At the optPBE-vdW level, TaW$_{5}$ (C2/m, no. 12) shows an electronic DOS in a window of about ±0.2 eV centered on the Fermi energy of 0.389 states/eV per atom. According to GGA-PBEsol, a neutral Ir vacancy (4-fold site) in Cr2Ir3B5 (Imm2) (50-atom cell) has an electronic DOS in a window of about ±0.4 eV centered on the Fermi energy of 0.517 states/eV per atom. According to B3LYP, palmierite-type barium orthovanadate has a computed largest energy gap near the Fermi level of 5.681 eV and a computed energy of the lowest unoccupied state relative to the highest occupied state of 5.681 eV. In experiments on it, the optical gap is 4.0 eV (rhombohedral, fundamental absorption boundary, optical absorption). At the HSE06+D3 level, an isolated sheet of LaFAt$_{2}$ (R3m, no. 160) (4L) shows a computed energy band gap of 3.11 eV.